At the HSE level, a neutral Rb vacancy in Rb2CdCl2Br2 (I4/mmm) (35-atom cell, from the pure elements) (remark: doubtful: it includes the strain energy of another functional's geometry) shows a formation energy of 5.51 eV. According to GFN1-xTB (tight binding), a substitutional N impurity at the C site (site 6 of 8) in orthorhombic Si3C4 (Imm2) (12.5% N) has a density of states within about 0.4 eV of the Fermi level of 0.061 states/eV per atom. At the GGA-PBEsol level, Au3AgIn5 (I-4m2) shows an elastic constant C33 of 101.7 GPa, an elastic constant C44 of 11.64 GPa, a Poisson's ratio (Hill average) of 0.410, a longitudinal speed of sound in a polycrystal of 3.078 km/s, a transverse speed of sound in a polycrystal of 1.205 km/s and an elastic Debye temperature of 143.7 K. According to HISS, Au2Sn3 (R-3c) has a calculated band gap of 0.00 eV. At the GGA-PBEsol level, a neutral Li vacancy (site 5 of 5) in monoclinic Li8TeSe3O16 (P2) (28-atom cell) shows a net spin moment of the cell of 1.001 μB. According to r²SCAN, the (110) surface of Ir3PtAl4 (P4/mmm) (6.2 Å film) has a surface energy of 2.21 J/m2. At the r2SCAN+SOC level, a substitutional Sb impurity at the Ir site in tetragonal VIr (1 in 16) shows a density of states within about 0.4 eV of the Fermi level of 0.906 states/eV per atom. According to HSE, Sn substituting for Sb in chalcopyrite ZnGeSb2 (I-42d) (1 in 16) has a substitution energy of 0.82 eV. According to r2SCAN+SOC, Nb4MoSi3 (C2/c) has a density of states within about 0.4 eV of the Fermi level of 0.553 states/eV per atom. At the MACE-MPA-0 (machine-learned potential) level, tetragonal AgCuGa4 (P4/mmm) shows a shear modulus (Hill average) of 15.63 GPa, a Young's modulus (Hill average) of 43.21 GPa, an elastic constant C11 of 84.27 GPa, an elastic constant C12 of 42.45 GPa, an elastic constant C13 of 54.84 GPa and an elastic constant C33 of 78.22 GPa. At the DD-RSH-CAM level, O substituting for N (site 3 of 6) in ScAl2B3N6 (Cm) (5.56% O) shows a calculated gap between filled and empty levels of 2.070 eV, a net spin moment of the cell of 1 μB and a largest spin moment on one atom of 0.117 μB. Experimentally, undoped Sc2O3 (Ia-3) has a band gap of 6.0 eV (approximate). According to revM11, a substitutional Na impurity at the Sc site (site 3 of 3) in B-type Sc2O3 (C2/m) (1 in 12) (remark: doubtful: a hybrid seldom loses a moment, so this one has probably kept a false state from its start) has a calculated widest gap near the Fermi level of 7.351 eV, a calculated gap between filled and empty levels of 7.351 eV, a net spin moment of the cell of 0.001 μB and a largest spin moment on one atom of 0.708 μB. At the HSE level, a substitutional Pt impurity at the Co site (site 1 of 3) in orthorhombic La2Co5B4 (Fmmm) (1 in 15) shows a substitution energy of -1.32 eV. According to MACE-MPA-0 (machine-learned potential), tetragonal Ba2SrMg (P4mm) has a lowest optical phonon at the zone centre (negative if imaginary) of 46.03 cm⁻¹. According to GGA-PBEsol, a neutral Mg vacancy in cubic MgGa12 (Im-3) (52-atom cell) (remark: doubtful: the cell's symmetry or starting geometry may have kept it from a lower structure) has a mean outward shift of the defect site's first shell of neighbours of -0.157 Å and a largest shift of a host atom of 0.160 Å. At the HSE level, Pt2CoNiGa2 (P-1) shows a magnetic moment of 0.36 μB/atom.